Calculated properties

With r2SCAN-D4//PBE0-D3(BJ), we obtain for the gas-phase reaction SnCl3(NiPr2) → SnHCl3 + iPrN=CMe2 (remark: not checked against measurements) a reaction enthalpy at 298 K of 74.3 kJ/mol.
With HSE06 ΔSCF on r2SCAN+rVV10 geometries, we obtain for a Cl atom (in Cl3MoO; bonded to Mo; one of 3 alike) of the adsorbed product of the step O-H* + MoOCl4 → O-MoOCl3* + HCl on α-cristobalite SiO2(101) with 4.9 single silanols per nm² (coverage 0.61 per nm²) (remark: not checked against measurements; the product may have lower forms; less sure, as electrons probably drifted into a level that the hole pulls down) a ΔBE(Cl 2p3/2) vs. Cl bonded to Mo in MoOCl4(g) of -0.48 eV.
Calculations on Si on Ga's site in InGaZnO4 (P2/m) (Ga and Zn ordered in rows, charge +1, Cs symmetry, local vibrational mode: the 4th highest of 4) with DFT-r2SCAN (remark: its lab check passed, but had no case like this) yield a harmonic frequency ω of 784 1/cm and an ω_harm (defect ²⁸Si → ³⁰Si) of 778 1/cm.
With unimolecular rate theory on r2SCAN-D4//PBE0-D3(BJ), we obtain for gaseous cyclo[CH2CHCHCH2CHCHCHCH] (10 Pa partial pressure, N2 buffer gas at 100 Pa) (remark: the same calculation in ωB97M-V missed its lab check on main-group rates; faster routes may be missing) a common logarithm of the upper bound to the total one-step unimolecular thermal decomposition rate in s⁻¹ at 100 °C of -21.5, a common logarithm of the upper bound to the total one-step unimolecular thermal decomposition rate in s⁻¹ at 200 °C of -13.4, a common logarithm of the upper bound to the total one-step unimolecular thermal decomposition rate in s⁻¹ at 300 °C of -8.1, a common logarithm of the upper bound to the total one-step unimolecular thermal decomposition rate in s⁻¹ at 400 °C of -4.3 and a T at which k_uni,max = 0.01 s⁻¹ (upper bound, all one-step unimolecular decomposition channels) of 480 °C.